First-principles data

| crystal | symmetry | functional | mean atomic volume [Å^3/atom] |
|---|---|---|---|
| Al3LaMg4 | P4/mmm | PET-OMat-S (machine-learned potential) | 24.1 |